Computed values

formula  symmetry  theory  result  experiment
tetragonal MgCd₂Te₃  P4₂/mnm  r2SCAN+rVV10  density 4.88 g/cm³; cohesive energy 2.63 eV/atom  -
rhombohedral Au₂Ti₄N₃  R3̄m  r²SCAN  density 9.56 g/cm³; cohesive energy 5.86 eV/atom; states at Fermi level 0.542 per eV per atom  -
MgCd2BeS4  Pc  r2SCAN+rVV10  density 3.78 g/cm³; energy above competing phases 34 meV/atom; cohesive energy 3.68 eV/atom  -
tetragonal Nb₃Au  P4/nmm  r²SCAN  density 11.06 g/cm³; energy above competing phases 22 meV/atom; cohesive energy 5.79 eV/atom; states at Fermi level 0.81 per eV per atom  -
rhombohedral BiAlO₃  R3̄  vdW-DF3-opt2  density 6.64 g/cm³; energy above competing phases 71 meV/atom  BiAlO3 (perovskite, R3c): density = 8.201 g/cm³ (from unit-cell volume)
W2Co  P42/mnm  r²SCAN  density 16.73 g/cm³; energy above competing phases 136 meV/atom; cohesive energy 6.75 eV/atom; states at Fermi level 0.69 per eV per atom  -
tetragonal Mn₇Si₂B₆  I4̄m2  r²SCAN  density 6.29 g/cm³; energy above competing phases 36 meV/atom; cohesive energy 4.99 eV/atom; states at Fermi level 0.25 per eV per atom  -
monoclinic Sn(BF₄)₂  C2/m  r2SCAN+rVV10  density 3.80 g/cm³; energy above competing phases -13 meV/atom; cohesive energy 5.02 eV/atom  -
trigonal CaZrP₂  P3̄m1  r²SCAN  density 3.66 g/cm³; energy above competing phases 118 meV/atom; cohesive energy 5.01 eV/atom; states at Fermi level 0.13 per eV per atom  -
rhombohedral HgSn₁₀As₃₀  R3̄m  r2SCAN+rVV10  density 5.96 g/cm³; energy above competing phases 42 meV/atom; cohesive energy 3.12 eV/atom; states at Fermi level 0.25 per eV per atom  -
triclinic Y₆Mg₃O₂N₂Se₆F₂  P1̄  r2SCAN+rVV10  density 4.99 g/cm³; energy above competing phases 98 meV/atom; cohesive energy 5.56 eV/atom  -
orthorhombic Mg₄Ag₁₁Be  Cmcm  r²SCAN  density 7.89 g/cm³; energy above competing phases 59 meV/atom; cohesive energy 2.71 eV/atom; states at Fermi level 0.27 per eV per atom  -
orthorhombic PbPr₂PdO₇  Imma  r²SCAN  density 7.67 g/cm³; energy above competing phases 4 meV/atom  -
monoclinic Hf₂Te  C2/m  r²SCAN  density 10.06 g/cm³; energy above competing phases 26 meV/atom; cohesive energy 5.55 eV/atom; states at Fermi level 0.59 per eV per atom  -
orthorhombic NaCa₅Nb₆O₁₉  Cmc2₁  r²SCAN  density 4.63 g/cm³; energy above competing phases 45 meV/atom; cohesive energy 6.40 eV/atom; states at Fermi level 0.16 per eV per atom  -
ZnGaIO6  P42nm  r2SCAN+rVV10  density 6.27 g/cm³; energy above competing phases -4 meV/atom; cohesive energy 3.74 eV/atom  -